DFT results

W(100) without adsorbates, one impact of a neutral 15 eV He atom, normal incidence, impact parameters 0.55 Å to top-layer W and 1.49 Å to W at depth 1.5 Å, slab at 0 K, depth measured from the topmost host atom, positive inward; r2SCAN molecular dynamics (remark: one trajectory, not a mean); r(projectile–nearest atom) at t = 0.5 fs: 3.52 Å; r(projectile–nearest atom) at t = 2.9 fs: 2.88 Å; r(projectile–nearest atom) at t = 5.3 fs: 2.24 Å; r(projectile–nearest atom) at t = 7.8 fs: 1.62 Å; r(projectile–nearest atom) at t = 11 fs: 1.14 Å; r(projectile–nearest atom) at t = 11.5 fs: 1.17 Å
clean Si(100)-p(2×2) with buckled dimers, one impact of a neutral 50 eV Ar atom, incident at 30° from the normal, on a line that passes 0.40 Å from Si 0.7 Å below the top and 1.33 Å from Si 1.4 Å below the top, slab at 0 K, depths below the host's highest atom, negative above it; r2SCAN molecular dynamics (remark: one trajectory, not a mean); r(projectile–nearest atom) at t = 0.8 fs: 3.81 Å; r(projectile–nearest atom) at t = 5 fs: 3.52 Å; r(projectile–nearest atom) at t = 9.2 fs: 3.20 Å; r(projectile–nearest atom) at t = 13.4 fs: 2.56 Å; r(projectile–nearest atom) at t = 17.6 fs: 1.93 Å; r(projectile–nearest atom) at t = 22.2 fs: 1.40 Å
graphite (0001), one impact of a neutral 5 eV Ar atom, incident axis tilted 45° from the surface normal, two top-layer C atoms 2.00 and 1.01 Å off axis, slab T = 0 K, depth from the top host atom (+ below, − above); r2SCAN molecular dynamics (remark: one trajectory, not a mean); r(projectile–nearest atom) at t = 80.6 fs: 2.86 Å; r(projectile–nearest atom) at t = 98.8 fs: 3.17 Å; r(projectile–nearest atom) at t = 117 fs: 3.43 Å; r(projectile–nearest atom) at t = 135.2 fs: 3.58 Å; r(projectile–nearest atom) at t = 153.3 fs: 3.70 Å
bare Pt(111), one impact of a neutral 14.3 eV Xe atom, incident at 45° from the normal, on a line that passes 1.61 Å from Pt at the top and 0.84 Å from Pt at the top, slab at 0 K, depths below the host's highest atom, negative above it; r2SCAN molecular dynamics (remark: one trajectory, not a mean); r(projectile–nearest atom) at t = 1.3 fs: 4.45 Å; r(projectile–nearest atom) at t = 16.5 fs: 4.07 Å; r(projectile–nearest atom) at t = 30.6 fs: 3.55 Å; r(projectile–nearest atom) at t = 44.8 fs: 2.98 Å; r(projectile–nearest atom) at t = 59 fs: 2.47 Å; r(projectile–nearest atom) at t = 74 fs: 2.10 Å